Simulation summary

freestanding (101)-oriented tetragonal Hf₀.₅Zr₀.₅O₂ (P42/nmc) thin film with a thickness of 6 cation layers, indexed on a 3.6 × 3.6 × 5.2 Å cell, Hf and Zr in alternate planes, with 2 H2O taken up on each face, doped with 2 N for O and 1 O vacancy per 45 Å² cell, dopants in the outermost cation layer at the face with the higher vacuum level before doping; r2SCAN+rVV10 (remark: this method missed its lab check); segregation energy from the film's middle (negative if favorable): -1.465 eV per N
free-standing (0001) film of 6 cation layers cut from hexagonal (P-3m1) La₂O₃, indexed on a 3.9 × 3.9 × 6.1 Å cell, 2×2 cell, bare, doped with 2 N for O and 1 O vacancy per 53 Å² cell, dopants in the outermost cation layer; one-shot HSE06 on r2SCAN+rVV10 orbitals and geometries (remark: the same calculation in r2SCAN+rVV10 missed its lab check); segregation energy from the film's middle (negative if favorable): -0.208 eV per N
freestanding (101)-oriented tetragonal ZrO₂ (P42/nmc) thin film with a thickness of 6 cation layers, indexed on a 3.6 × 3.6 × 5.2 Å cell, with 2 H2O taken up on each face, doped with 2 N for O and 1 O vacancy per 45 Å² cell, dopants in the outermost cation layer; r2SCAN+rVV10 (remark: this method missed its lab check); segregation energy from the film's middle (negative if favorable): -1.727 eV per N
unsupported w-ZnO(10-10) film (P6_3mc, 6 cation layers), 2 × 1 lateral cell, no adsorbates, 2 N-for-O substitutions and 1 O vacancy per 34 Å² of cell area, dopants in the outermost cation plane; PBEsol on r2SCAN+rVV10 geometries (remark: the same calculation in r2SCAN+rVV10 missed its lab check; unsure, as the film's gap is nearly or fully closed in r2SCAN+rVV10 with the dopants in the middle); segregation energy from the film's middle (negative if favorable): -0.719 eV per N